{"compound": "Sc3ZrO6", "space_group": "P21/m", "system": "neutral O vacancy (site 4 of 6), 40-atom cell", "method": "HSEsol", "remark": "doubtful: the k-points may have missed a band edge, or a crossing of bands", "electronic density of states near the Fermi level (within about 0.4 eV) [states/eV per atom]": 0.048}
{"compound": "ordered Zr2ZnIn0.25Ga0.75", "space_group": "No. 71", "method": "MACE-MPA-0 (machine-learned potential)", "remark": "doubtful", "ΔH_mix relative to Zr2ZnIn (I4/mmm) and Zr2ZnGa (I4/mmm) [meV atom⁻¹]": 2.763}
{"compound": "Cd3Zn5S5Se3", "space_group": "Pm", "system": "Bi substituting for Se (next to 3 Cd and 1 Zn), 1 in 6", "method": "r²SCAN+rVV10", "remark": "doubtful: the moment doesn't fit the electron count, so bands are partly filled on this k-mesh", "calculated energy gap between occupied and unoccupied states [eV]": 0.000}
{"compound": "LaYNi4Ga2", "space_group": "No. 187", "system": "Co incorporated on the Ni sublattice (next to 3 Ga, 1 La, 3 Ni and 3 Y), 1/16 substitution", "method": "LDA", "electronic density of states near the Fermi level (within about 0.4 eV) [states/eV per atom]": 0.684}
{"compound": "ordered Cd0.8Zn0.2S0.8Te0.2", "space_group": "No. 44", "method": "r²SCAN+rVV10", "m_e* [m₀]": 0.14}
{"compound": "PuNi2Si2", "space_group": "No. 139", "system": "La incorporated on the Pu sublattice, 1/8 substitution", "method": "PBEsol", "electronic density of states near the Fermi level (within about 0.4 eV) [states/eV per atom]": 1.639, "spin polarization around the Fermi energy [%]": 6.93, "total spin magnetic moment of the cell [μ_B]": 5.087, "largest atomic spin magnetic moment [μ_B]": 4.737}
{"compound": "TiNbVSn(110) surface", "space_group": "No. 216", "system": "6.8-Å-thick slab", "method": "r2SCAN", "remark": "doubtful", "net magnetic moment μ [Bohr magnetons per atom]": 0.33}
{"compound": "ordered In0.25Ga0.75P0.75As0.25", "space_group": "No. 160", "system": "Si incorporated on the As sublattice, 1/4 substitution", "method": "r2SCAN", "remark": "doubtful: the moment doesn't fit the electron count, so bands are partly filled on this k-mesh", "total spin magnetic moment of the cell [μ_B]": 0.556, "largest atomic spin magnetic moment [μ_B]": 0.117}
{"compound": "BaSrGe4Sb4", "space_group": "P2/m", "method": "vdW-DF-cx", "calculated energy gap [eV]": 0.00}
{"compound": "VFe5S8", "space_group": "No. 6", "method": "PBEsol", "remark": "doubtful: the cell and its end members may not have kept one structure", "ΔH_mix relative to V3S4 (P63/m) and Fe3S4 (P63/m) [meV atom⁻¹]": -29.84}
{"compound": "WAl5", "space_group": "No. 182", "system": "Ru incorporated on the W sublattice, 1/6 substitution", "method": "PBEsol+DMFT", "maximum long-time d-shell magnetic moment in the paramagnetic phase [μ_B]": 0.070, "largest equal-time local magnetic moment of any d shell [μ_B]": 1.432}
{"compound": "WFeCo2", "space_group": "No. 123", "method": "r2SCAN", "electronic density of states near the Fermi level (within about 0.4 eV) [states/eV per atom]": 0.760}
{"compound": "ordered GeSe0.5Te0.5", "space_group": "No. 26", "system": "two-dimensional (2D) nanosheet, 1-layer slab", "method": "r²SCAN+rVV10", "remark": "doubtful: two programs disagree under rev-vdW-DF2", "lattice parameter b [Å]": 4.452}
{"compound": "D019 WIr3", "method": "MS-B86bl", "electronic density of states near the Fermi level (within about 0.4 eV) [states/eV per atom]": 0.541}
{"compound": "chalcopyrite CdSiAs2", "space_group": "I-42d", "system": "Ge substituting for Cd, 1 in 10", "method": "r²SCAN+D3(BJ)", "remark": "doubtful", "calculated largest E_g near the Fermi energy [eV]": 0.465, "measured": "undoped CdSiAs2 (I-42d): band gap 1.52 eV"}
{"compound": "Ti3Ir2Zn3", "space_group": "No. 189", "method": "mTASK", "electronic density of states near the Fermi level (within about 0.2 eV) [states/eV per atom]": 0.512}
{"compound": "ordered Cd0.5Zn0.5S(010) surface", "space_group": "No. 26", "system": "13.8-Å-thick slab", "method": "r2SCAN", "conduction band minimum below the vacuum level [eV]": 3.89}
{"compound": "Pt2In3", "space_group": "No. 164", "system": "Au incorporated on the In sublattice (11-fold site), 1/18 substitution", "method": "PBEsol", "electronic density of states near the Fermi level (within about 0.4 eV) [states/eV per atom]": 0.257}
{"compound": "Sn2Ge2Si3", "space_group": "No. 1", "method": "PBEsol", "a-axis lattice constant [Å]": 4.105, "lattice parameter b [Å]": 7.104, "unit-cell parameter c [Å]": 12.35}
{"compound": "Ti5B6", "space_group": "No. 65", "system": "W incorporated on the Ti sublattice (site 3 of 3), 1/20 substitution", "method": "r2SCAN", "a-axis lattice constant [Å]": 3.036, "lattice parameter b [Å]": 22.18, "unit-cell parameter c [Å]": 3.255, "average of the 7 shortest interatomic distances from the doping site [Å]": 2.363, "relative change in mean atomic volume [%]": -0.444}
{"compound": "MgHfAs2", "space_group": "R-3m", "system": "(10-10) surface, 4.4 Å film", "method": "r2SCAN", "electronic density of states near the Fermi level (within about 0.2 eV) [states/eV per atom]": 0.348}
{"compound": "MgZnSiO4", "space_group": "No. 12", "system": "neutral Zn antisite on the Mg site (site 1 of 2), periodic cell with 28 atoms", "method": "PBEsol", "calculated largest E_g near the Fermi energy [eV]": 2.961, "calculated energy gap between occupied and unoccupied states [eV]": 2.961}
{"compound": "CaO3", "space_group": "No. 41", "method": "optB88-vdW", "m_e* [m₀]": 1.38}
{"compound": "Mg2Pd3Sn2", "space_group": "No. 160", "system": "neutral vacant Sn site (11-fold site), 28-atom supercell, elemental reference states", "method": "HSE06", "remark": "doubtful: it includes the strain energy of another functional's geometry", "formation energy E_f [eV]": 2.02}
{"compound": "Ti5Ru4Rh(110) surface", "space_group": "No. 123", "system": "8.6-Å-thick slab", "method": "HSE06", "remark": "doubtful: it includes the strain energy of another functional's geometry", "surface energy per unit area [J m-2]": 2.68}
{"compound": "Mg3BN3", "space_group": "P4/mmm", "system": "Zn substituting for B, 1 in 8", "method": "r²SCAN+rVV10", "total spin magnetic moment of the cell [μ_B]": 1, "largest atomic spin magnetic moment [μ_B]": 0.123}
{"compound": "WReS4", "space_group": "No. 2", "system": "two-dimensional (2D) nanosheet, 1-layer slab", "method": "r²SCAN+D3(BJ)", "cleavage energy E_cl [J m-2]": 0.41}
{"compound": "NdTeCl", "space_group": "No. 129", "method": "v2-sregTM", "net magnetic moment μ [Bohr magnetons per atom]": 1.00}
{"compound": "MnNi2Ga3", "space_group": "No. 123", "method": "MACE-MPA-0 (machine-learned potential)", "formation energy per atom [eV per atom]": -0.30}
{"compound": "ZrNb3V8", "space_group": "P3m1", "system": "neutral Nb vacancy (next to 4 Nb and 12 V), 36-atom cell", "method": "MVS", "electronic density of states near the Fermi level (within about 0.4 eV) [states/eV per atom]": 1.208}
{"compound": "NiPt", "system": "thin film exposing the (001) face, around 8 Å in thickness", "method": "HSE06", "net magnetic moment μ [Bohr magnetons per atom]": 0.76}
{"compound": "Cs2K2TeSe", "space_group": "Imma", "method": "HSE06", "calculated energy gap [eV]": 2.80}